Computed values

Within r2SCAN meta-GGA, BaSr3Sc2Ta2O12 (Pn-3) is found to have a shear modulus of 96 GPa and a Young's modulus of 241 GPa.
Li₄LuSc₃C₂O₄ (R3m, no. 160) was studied in r2SCAN meta-GGA, where its shear modulus equals 104 GPa and its Young's modulus equals 248 GPa.
Within r2SCAN meta-GGA, CaNi5O10 (C2/m) is found to have a shear modulus of 51 GPa and a Young's modulus of 129 GPa.
CrB4O6N (P63mc) was studied in r2SCAN+U, where its shear modulus equals 182 GPa and its Young's modulus equals 447 GPa.